DFT results

At the LDA level, C₂H₅N₃O₃ [Cc] (under an applied pressure of 1 GPa) shows an electron band mass of 2.14 mₑ.
According to r2SCAN, K₃VTe₄ [I4̄3m] has an electron band mass of 0.89 mₑ.
According to revTPSS, RbAlPH [P6₃mc] has an electron band mass of 0.42 mₑ.
According to PBEsol, B3Sb2As [P3m1] has an electron band mass of 0.31 mₑ.
According to HSE06, Cs₃VO₄ [Imm2] has an electron band mass of 0.62 mₑ.
At the rVV10 level, CBr2Se4 [Pna21] (-0.75% uniaxial strain along [010]) (remark: doubtful: it relaxed to a cell whose proportions differ from the given one's by over 8%) shows an electron band mass of 0.45 mₑ.
At the PBEsol level, a 2D sheet of InGa₂TeSe₂ shows an electron band mass of 0.16 mₑ.
According to r2SCAN, MgAl2Se4 [Aem2] has an electron band mass of 0.32 mₑ.
At the HSE06+D3 level, thiourea phase V (CH₄N₂S) (+2.4% axial strain along [001] at fixed cross-section) shows an electron band mass of 1.31 mₑ.
At the HSE06 level, Sr3V2O8 [R-3m] (+3% biaxial strain in the (0001) plane, other dimensions held) shows an electron band mass of 1.86 mₑ.
At the PBEsol level, Sr₂NiPdS₄ [C2/m] (fixed Sr₂NiPdSe₄ cell) (remark: doubtful: the gap is so narrow that the bands may be inverted) shows an electron band mass of 0.78 mₑ.
At the N12 level, tetragonal SrSnO₃ (-3% equibiaxial strain in (001)) shows an electron band mass of 0.33 mₑ.
At the r2SCAN level, Zn₃Cd₅S₈ [Pm] shows an electron band mass of 0.17 mₑ.
At the r2SCAN+D3(BJ) level, C6H4ClNO [P21] (remark: doubtful) shows an electron band mass of 4.09 mₑ.
According to PBEsol, Al₃BN₄ [R3m] has an electron band mass of 0.38 mₑ.
According to TASK, LaBi₂O₄Cl [P4/mmm] (+1% equibiaxial strain in (001)) has an electron band mass of 0.34 mₑ.